First-principles data

crystal & symmetry & case & method & result \\
\hline
PdNiIn2Bi & P3m1 & (11-20) surface, 6.7 Å film & HSE03 & density of states within about 0.2 eV of the Fermi level 0.426 states/eV per atom \\
U3O8 & P-62m & - & DFT-r2SCAN & largest spin moment on one atom 0.593 μB \\